Compound  Symmetry  Case  Theory  Remark  Result  measured
RhV8  I4/mmm, tetragonal  -  DFT (PBEsol)  -  average DOS within approximately ±0.4 eV of the Fermi level 1.124 states/eV per atom  -
Cr5V3  P4/mmm, tetragonal  (110) facet, 6.1 Å film  r2SCAN+rVV10  -  computed E_g 0.00 eV  -
W2TaS4Se2  Cm, monoclinic  two-dimensional crystal, 2 layers  HSE06+D3(BJ)  -  average DOS within approximately ±0.2 eV of the Fermi level 0.253 states/eV per atom  -
Bi2Pb2RbCs  Imm2, orthorhombic  (010) facet, 7.0 Å film  DFT (r2SCAN)  -  specific surface energy 0.18 J/m2  -
Ti3Br5Cl  Cm  -  r2SCAN+D3(BJ)  -  enthalpy of formation -1.53 eV atom⁻¹  -
Sn4In2NiSc2  Cmmm, orthorhombic  -  DFT (LDA)  -  average DOS within approximately ±0.2 eV of the Fermi level 0.541 states/eV per atom  -
CdMgSSe  Cm, monoclinic  neutral selenium-site vacancy (next to 3 Cd and 1 Mg), 36-atom cell, from the pure elements  PET-OMat-S (machine-learned potential)  -  defect formation energy 2.73 eV  -
Pt2Ge  P31m, trigonal  ruthenium dopant on a platinum site (11-fold site), 1 in 18  BEEF-vdW  -  average DOS within approximately ±0.4 eV of the Fermi level 0.334 states/eV per atom  -
Zn2SrO3  Immm, orthorhombic  -  DFT (r2SCAN)  -  cell parameter a 3.322 Å; lattice parameter b 4.261 Å; lattice parameter c 10.43 Å  -
antimony trisulfide  P2_1/c, monoclinic  -  HSE06+D3(BJ)  -  computed largest gap near E_F 2.292 eV; computed occupied-unoccupied gap 2.292 eV  Sb2S3 (orthorhombic, Pnma): band gap = 1.7 eV (300 K)
orthorhombic calcium ferrate(IV)  -  neutral hydrogen in an interstitial position, 40-atom cell, from the pure elements  DFT (r2SCAN)  -  defect formation energy -0.32 eV  -
GaInSSe  Pmn2_1, orthorhombic  (110) facet, 11.8 Å film  PBEsol+D3  doubtful: the cells may differ in a second way, such as a distortion that only some of them made, so their differences needn't come from the stated change  CBM depth below vacuum 3.84 eV  -
sodium yttrium pyrophosphate  P2_1, monoclinic  zinc dopant on a sodium site, 1 in 4  DFT (PBEsol)  -  computed largest gap near E_F 2.813 eV; computed occupied-unoccupied gap 0.614 eV  -
Al12CoMn  Amm2, orthorhombic  -  r2SCAN+rVV10  -  average DOS within approximately ±0.4 eV of the Fermi level 0.320 states/eV per atom  -
Al2AsN  Cm, monoclinic  -  DFT (LDA)  doubtful: it includes the strain energy of another functional's geometry  enthalpy of formation -0.93 eV atom⁻¹  -
Ga4N3P  I-42m, tetragonal  neutral phosphorus-site vacancy, 32-atom cell, from the pure elements  AM05  doubtful: it includes the strain energy of another functional's geometry  defect formation energy 2.70 eV  -